Calculated properties

compound, space group, theory, result
Ti63Fe, Fmm2, DFT-r2SCAN, shear modulus 51 GPa; elastic modulus (E) 133 GPa
(10-10) SrMg17Zn18Se18S18 surface, No. 156, DFT-r2SCAN, surface energy 0.5 J/m2